DFT results

[transition-state theory on r²SCAN+rVV10] bare copper(111), bis(ethylcyclopentadienyl)ruthenium adsorbed on a full inhibitor layer of butyl(dimethylamino)dimethylsilane (bound by SiMe2(nBu)(NMe2) → SiC8H20N* + ½ H2; 1.3 per nm²), less one molecule per cell,, cell footprint 1.48 nm² (remark: not checked against measurements; with estimated vibrations): Arrhenius activation energy of molecular desorption (250 °C) = 1.01 eV, log10 of the prefactor of molecular desorption in s⁻¹ (250 °C) = 18.2, log10 of the rate constant of molecular desorption in s⁻¹ (150 °C) = 6.2, log10 of the rate constant of molecular desorption in s⁻¹ (250 °C) = 8.6, log10 of the rate constant of molecular desorption in s⁻¹ (350 °C) = 10.1
[rev-vdW-DF2//r²SCAN+rVV10] clean TiN (100) facet, reaction ZnEt2 → ZnEt* + Et* (ZnEt2 = diethylzinc) at a full inhibitor layer of aniline (bound by aniline → C6H6N* + ½ H2; 4.5 per nm²), less one molecule per cell,, cell footprint 1.78 nm² (remark: not checked against measurements; its electronic state is in doubt): activation barrier (from the adsorbed state) = 0.69 eV
[ωB97M-V//r²SCAN+rVV10] amorphous HfO₂ with 6.7 × 10¹⁴ F atoms/cm², reaction F* + HfCl4 → Cl* + HfFCl3 at a full inhibitor layer of aniline (bound by aniline → aniline*; 3.3 per nm²), cell footprint 1.19 nm² (remark: not checked against measurements; one patch of a glass that a learned potential made; the slab has a lower form): reaction energy (from the separated reactants to the adsorbed products) = -0.74 eV, reaction energy (from the separated reactants to the separated products) = -0.08 eV
[r²SCAN+rVV10] non-crystalline SiO₂ with 4.1 surface OH groups per square nanometer, reaction O-H* + AlH3(NMe3) → O-AlH2(NMe3)* + H2 (AlH3(NMe3) = trihydrido(trimethylamine)aluminium) at a full inhibitor layer of (dimethylamino)trimethylsilane (bound by SiMe3(NMe2) + H* → SiC3H9* + C2H7N; 2.8 per nm²), cell footprint 1.45 nm² (remark: one patch of a glass that a learned potential made; the slab has a lower form): reacting H-H distance at the transition state = 1.02 Å, reacting Al-O distance at the transition state = 2.07 Å, reacting O-H distance at the transition state = 1.21 Å, reacting Al-H distance at the transition state = 1.76 Å
[r²SCAN+rVV10] bare Ru(0001), reaction Ru(EtCp)2 → C14H17Ru* + H* (by C-H scission; Ru(EtCp)2 = bis(ethylcyclopentadienyl)ruthenium) at a full inhibitor layer of acetone (bound by acetone → C3H5O* + ½ H2; 4.4 per nm²), less one molecule per cell,, 1.57 nm² cell (remark: an unconfirmed saddle; the inhibitors move aside, over an unknown barrier): Bader charge of the reacting Ru atom at the transition state = 0.10 e, Bader charge of the reacting C atom at the transition state = -0.26 e, Bader charge of the reacting H atom at the transition state = -0.01 e
[transition-state theory on optB88-vdW//r²SCAN+rVV10] bare tungsten(110), tris(tert-butoxy)(hydroxy)silane adsorbed on a full inhibitor layer of (dimethylamino)trimethylsilane (bound by SiMe3(NMe2) → SiC5H14N* + ½ H2; 2.0 per nm²), cell footprint 1.48 nm² (remark: not checked against measurements; with estimated vibrations): Arrhenius activation energy of molecular desorption (250 °C) = 1.01 eV, log10 of the rate constant of molecular desorption in s⁻¹ (150 °C) = 7.6, log10 of the rate constant of molecular desorption in s⁻¹ (250 °C) = 9.9, log10 of the rate constant of molecular desorption in s⁻¹ (350 °C) = 11.5